First-principles data

The initial uptake of MoO2Cl2 with no inhibitor on O-covered W(110) (θ = 0.5 ML, threefold hollow, 2×1) versus amorphous HfO2 (6.7 OH per nm²) (gas-phase precursor at a pressure of 10 Pa) was studied in transition-state theory on rev-vdW-DF2//r²SCAN+rVV10 (no better than guessing on published processes) (remark: this method missed its lab check on sticking probabilities; first steps on ideal surfaces, not a film's selectivity; one patch of a glass that a learned potential made; the limits are for a further step that takes 1 s or no time; this approach missed its lab check on selectivity), where its lower limit of the decimal logarithm of the uptake rate on W covered with O relative to that on HfO2 at 550 °C equals -3.4 and its upper bound on log10[r(O/W)/r(HfO2)] at 550 °C equals 0.4.